crystal; case; method; remark; copper-carbon distance in the activated complex (bond being broken) [Å]; q_Bader(ads) at the TS [e]; ZPVE correction to the forward barrier height [eV]
reaction Cu(hfac)(cod)* → Cu(hfac)* + cod* on Al-terminated θ-CuAl2(001) precovered with 15.9 Al per nm²; 1.83 nm² cell, cod: 1,5-cyclooctadiene, hfac: hexafluoroacetylacetonate; rev-vdW-DF2; "the saddle has no imaginary mode on a rigid slab; the surface itself rearranges"; 2.45; -2.44; -0.01